Sr2VMoO6 (Cmmm, No. 65) | r²SCAN+U | mean atoms-in-molecules (AIM) basin volume for Sr: 15.7 Å^3 | mean atoms-in-molecules (AIM) basin volume for V: 6.8 Å^3 | mean atoms-in-molecules (AIM) basin volume for Mo: 9.7 Å^3 | mean atoms-in-molecules (AIM) basin volume for O: 12.3 Å^3
RbScP2S6 (Fdd2, No. 43) | r²SCAN+rVV10 | a-axis electron effective mass: 2.9 m_0 | electron effective mass along the b axis: 4.2 m_0 | electron effective mass along c: 7.7 m_0
Sr3Ir2O7 (P2/c, No. 13) | r²SCAN | electron DOS effective mass: 10 m_0 | effective density of states for electrons at T = 300 K: 8.2e+20 cm^-3 | energy of the next same-spin conduction band above the lowest conduction band: 0.00 eV | hole mass: 0.97 m_0 | density of states effective mass of holes: 4.4 m_0 | hole effective density of states (Nv) at 300 K: 2.3e+20 cm^-3
Na3AgH4 (Pmn2_1, No. 31) | r²SCAN with spin–orbit coupling | SOC-corrected r2SCAN band gap: 2.95 eV